Calculated properties

reaction HCOOH* → COOH* + H* on Ru(10-15) precovered with 2.2 TMM per nm², 1.35 nm² cell, tmm: trimethylenemethane by rev-vdW-DF2 (remark: not checked against measurements; the layer rearranges into a lower form than its reference; an adsorbed state may be short-lived; the layer has a lower arrangement that the search missed; the search may have missed a lower arrangement of the layer) -> ΔEr (each adsorbed species calculated separately) -0.49 eV
freestanding (111)-oriented Hf0.5Zr0.5O2 thin film 6 cation layers thick, cut from the ferroelectric orthorhombic Pca2_1 phase, polar axis c, Hf and Zr in alternate planes, with 1 × (OH⁻ added on the positive face and H⁺ added on the negative face), doped with 1 Sr for Hf and 1 O vacancy per 45 Å² cell, dopants in the outermost cation layer at the polarization's positive face by LDA on r²SCAN+rVV10 geometries (remark: not checked against measurements; includes a lasting rearrangement of the host; sensitive to the arrangement of H) -> doping-induced change in the vacuum level difference (positive polar surface minus negative polar surface) -0.96 eV
Ge(100)-(2×1), with one H on each dimer atom, after replacing 3.1 H per nm² by Br, 1.28 nm² cell by rev-vdW-DF2//r²SCAN+rVV10 (remark: r2SCAN+rVV10 missed its lab check on level shifts) -> vacuum level offset between the modified and unmodified surfaces (modified minus unmodified), referenced to the bulk-like region of the slab 0.86 eV
HfZrO4 (Pc), La on Hf's site next to Y on Zr's site, polar orthorhombic phase, Hf and Zr in alternate (001) planes, charge -1, spin 1/2, about C1 symmetry, nucleus: O with 2 Hf at 2.13 to 2.20 Å, 1 Zr at 2.27 Å and 1 O at 2.28 Å, with the most spin by HSE06 hybrid DFT (remark: this charge is never the stable one; the defect's images may have set the spin's place) -> isotropic ¹⁷O HFCC -58.1 MHz, uniaxial hyperfine constant b of the oxygen-17 nucleus (A∥ = a + 2b) -87.6 MHz, electric quadrupole interaction constant eQV_zz/h of O-17 -8.44 MHz, η_EFG 0.05, N↑ − N↓ in the atom's Voronoi cell 0.550 electrons, atomic s spin population ρs (PAW sphere) 0.011 electrons